compound	case	functional	remark	result
BaSnO3 perovskite	(111) film at 0% biaxial strain, space group Pm-3m	DD-PBE0 on r2SCAN+rVV10 geometries	not checked against measurements	calculated bandgap 2.90 eV
antiparallel bilayer of H-MoTe2 in AbA BaB stacking	stacking order: bottom → top, anions: uppercase	optB86b-vdW	not checked against measurements	calculated bandgap 0.97 eV
rocksalt-structured ZnO with 8.33% of its cation sites taken by Li and 8.33% by Ga	zero stress, one Zn40Li4Ga4O48 special quasirandom structure (SQS)	HSE06 on r2SCAN+rVV10 geometries	this method missed its lab check	calculated bandgap (counting any defect levels) 2.94 eV
anatase TiO2 with 1 Ca for Ti and 2 F for O in 16 formula units	lowest arrangement found, stress-free, space group P-4m2	DFT (PBEsol)	not checked against measurements	calculated bandgap 2.18 eV
o-Hf0.5Zr0.5O2 (Pca2₁, polar)	(011) film, +3% epitaxial strain, one Hf16Zr16O64 SQS supercell	DFT (PBEsol)	not checked against measurements	calculated bandgap 4.00 eV
wurtzite ZnO, 180° domain wall, (11-20) wall plane	armchair-type inversion domain boundary, (0001) biaxial strain -2%	r2SCAN+rVV10	not checked against measurements; small changes of the gap are unreliable	calculated bandgap (of a single domain, on the supercell's k-mesh) 1.19 eV; calculated bandgap (with the walls, on the supercell's k-mesh) 1.19 eV; VBM position relative to the single-domain VBM 0.04 eV; CBM relative to the single-domain CBM 0.04 eV
w-GaN:Sc with Sc at 25% of cation sites	(0001) film, -2% biaxial strain, one Ga36Sc12N48 SQS, lowest-barrier unconstrained switching path found, 48 f.u.	HSE06 on r2SCAN+rVV10 geometries	-	calculated bandgap (at the transition state) 3.52 eV
Pca2₁ HfO2 with Zr on 25% of cation sites, the dopants filling neighbouring cation planes one after another along a	supercell of Hf24Zr8O64, σij = 0 for all components	hybrid DFT (HSE06)	-	calculated bandgap (counting any defect levels) 5.86 eV
Hf0.5Zr0.5O2 in the polar orthorhombic Pca2_1 structure with Al replacing 12.5% and Ge replacing 6.25% of the cations, charge-balanced by vacancies on 3.12% of the O sites	zero stress, one Hf13Zr13Al4Ge2O62 special quasirandom structure (SQS)	HSE06 on r2SCAN+rVV10 geometries	not checked against measurements; the polar phase is strongly distorted	calculated bandgap (counting any defect levels) 5.24 eV
t-Hf0.5Zr0.5O2:Ca (P42/nmc) with 6.25% Ca on the cation sublattice and 3.12% charge-compensating V_O on the O sublattice	Hf15Zr15Ca2O62 SQS supercell, one configuration, matched to the polar phase's (001) plane at 0% biaxial strain, own lowest-energy orientation	DFT (r2SCAN)	not checked against measurements; the tetragonal cell is distorted, and is tetragonal only on average	calculated bandgap (counting any defect levels) 4.48 eV
monoclinic HfO2 (P21/c) with compensating vacancies on 3.12% of the O sites and 6.25 cat.% Sr successively filling adjacent cation planes perpendicular to the b axis of the polar phase	supercell of Hf30Sr2O62, σij = 0 for all components	DFT (r2SCAN)	not checked against measurements	calculated bandgap (counting any defect levels) 4.64 eV
P21/c ZrO2 co-doped with 6.25% Y and 3.12% Ce on the cation sublattice, charge-compensated by vacancies on 1.56% of O sites	zero stress, one Zr29Y2CeO63 special quasirandom structure (SQS)	DFT (r2SCAN)	not checked against measurements	calculated bandgap (counting any defect levels) 2.09 eV
P21/c ZrO2 co-doped with 6.25% La and 6.25% Gd on the cation sublattice, charge-compensated by vacancies on 3.12% of O sites	zero stress, one Zr28La2Gd2O62 special quasirandom structure (SQS)	DFT (LDA)	not checked against measurements; 4f levels left out	calculated bandgap (counting any defect levels) 3.71 eV
polar o-HfO2 co-doped on the cation sublattice with Y (3.12%) and Ta (3.12%)	zero pressure, single Hf30YTaO64 SQS realization, uniform (no nucleation or domain walls) switching via Pbcm with through-plane O displacement past the cations	HSE06 on r2SCAN+rVV10 geometries	-	calculated bandgap (at the transition state) 5.41 eV
monoclinic HfO2, space group P21/c, doped with beryllium (3.12% of cation sites) and containing 1.56% compensating oxygen vacancies	Hf31BeO63 SQS supercell, one configuration, matched to the polar phase's (111) plane at 0% biaxial strain, own lowest-energy orientation	DFT (LDA)	not checked against measurements; the monoclinic phase is strongly distorted	calculated bandgap (counting any defect levels) 4.05 eV
w-Al0.67Sc0.33N:La with La at 16.7% of cation sites	zero stress, one Al24Sc16La8N48 special quasirandom structure (SQS)	HSE06 on r2SCAN+rVV10 geometries	this method missed its lab check	calculated bandgap (counting any defect levels) 3.24 eV
polar o-HfO2 co-doped on the cation sublattice with La (6.25%) and Ta (6.25%)	mechanically free, single SQS configuration Hf28La2Ta2O64, uniform polarization flip, spacer layers turn polar and polar layers turn into spacers	HSE06 on r2SCAN+rVV10 geometries	another path to the same state is lower	calculated bandgap (at the transition state) 5.71 eV
Si-substituted Pca2₁ ZrO2, 3.12% of cation sites	zero stress, one Zr31SiO64 special quasirandom structure (SQS)	HSE06 on r2SCAN+rVV10 geometries	not checked against measurements	calculated bandgap (counting any defect levels) 5.52 eV
SrTiO3 perovskite	+1% biaxially strained (111) film, Cc structure	DD-PBE0 on r2SCAN+rVV10 geometries	not checked against measurements	calculated bandgap 3.50 eV
w-Al0.83Sc0.17N:Gd with Gd at 2.08% of cation sites	zero stress, one Al39Sc8GdN48 special quasirandom structure (SQS)	HSE06 on r2SCAN+rVV10 geometries	this method missed its lab check; 4f levels left out	calculated bandgap (counting any defect levels) 5.03 eV
vacancy-compensated Zn-doped wurtzite AlN (Zn on 6.25% of cation sites, vacancies on 2.08% of N sites)	zero stress, one Al45Zn3N47 special quasirandom structure (SQS)	HSE06 on r2SCAN+rVV10 geometries	this method missed its lab check	calculated bandgap (counting any defect levels) 2.52 eV
polar orthorhombic (Pca21) ZrO2 with Mg on 6.25% of the cation sites and compensating vacancies on 3.12% of the O sites	(001) film at 0% biaxial strain, one quasi-random Zr30Mg2O62 cell	DFT (r2SCAN)	not checked against measurements	calculated bandgap (counting any defect levels) 4.23 eV
Si-substituted Pca2₁ Hf0.5Zr0.5O2, 6.25% of cation sites	Hf15Zr15Si2O64 SQS supercell, one configuration, matched to the polar phase's (111) plane at 0% biaxial strain, own lowest-energy orientation	HSE06 on r2SCAN+rVV10 geometries	not checked against measurements	calculated bandgap (counting any defect levels) 5.62 eV
w-GaN:B with B at 4.17% of cation sites	(0001) film, +1% biaxial strain, one Ga46B2N48 SQS, lowest-barrier unconstrained switching path found, 48 f.u.	HSE06 on r2SCAN+rVV10 geometries	-	calculated bandgap (at the transition state) 3.13 eV
polar orthorhombic (Pca21) ZrO2 with Nb on 12.5% of the cation sites and N on 6.25% of the anion sites	stress-free, one quasi-random Zr28Nb4O60N4 cell, uniform polarization reversal with the polar and spacer layers swapping roles	HSE06 on r2SCAN+rVV10 geometries	-	calculated bandgap (at the transition state) 3.90 eV
t-Hf0.5Zr0.5O2:Al (P42/nmc) with 12.5% Al on the cation sublattice and 3.12% charge-compensating V_O on the O sublattice	Hf14Zr14Al4O62 SQS supercell, one configuration, matched to the polar phase's (111) plane at +2% biaxial strain, own lowest-energy orientation	HSE06 on r2SCAN+rVV10 geometries	not checked against measurements; the tetragonal cell is distorted, and is tetragonal only on average	calculated bandgap (counting any defect levels) 5.48 eV
polar orthorhombic (Pca21) Hf0.5Zr0.5O2 with Y on 6.25% of the cation sites and compensating vacancies on 1.56% of the O sites	(001) film at -1% biaxial strain, one quasi-random Hf15Zr15Y2O63 cell, uniform polarization reversal with oxygen crossing the cation planes, through Pbcm	HSE06 on r2SCAN+rVV10 geometries	-	calculated bandgap (at the transition state) 4.90 eV
magnesium- and silicon-codoped wurtzite Al0.67Sc0.33N, with 4.17% and 4.17% of cation sites occupied, respectively	zero stress, one Al28Sc16Si2Mg2N48 special quasirandom structure (SQS)	r2SCAN+rVV10	the same calculation in HSE06 missed its lab check	calculated bandgap (counting any defect levels) 3.48 eV
w-Ga0.75Sc0.25N:B with B at 4.17% of cation sites	stress-free, one Ga34Sc12B2N48 SQS, most favourable unconstrained ferroelectric reversal path identified in a cell of 48 f.u.	HSE06 on r2SCAN+rVV10 geometries	-	calculated bandgap (at the transition state) 3.43 eV
polar orthorhombic (Pca21) HfO2 with Al on 6.25% of the cation sites and compensating vacancies on 1.56% of the O sites	(001) film at 0% biaxial strain, one quasi-random Hf30Al2O63 cell	HSE06 on r2SCAN+rVV10 geometries	not checked against measurements	calculated bandgap (counting any defect levels) 5.40 eV
zinc- and germanium-codoped wurtzite AlN, with 4.17% and 4.17% of cation sites occupied, respectively	zero stress, one Al44Zn2Ge2N48 special quasirandom structure (SQS)	DFT (PBEsol)	the same calculation in HSE06 missed its lab check	calculated bandgap (counting any defect levels) 3.44 eV
P42/nmc Y:ZrO2 (6.25% Y on the cation sublattice, 1.56% compensating V_O on the O sublattice, dopants filling adjacent (010) cation planes in sequence, indexed in the polar-phase cell)	supercell of Zr30Y2O63, σij = 0 for all components	HSE06 on r2SCAN+rVV10 geometries	not checked against measurements	calculated bandgap (counting any defect levels) 5.55 eV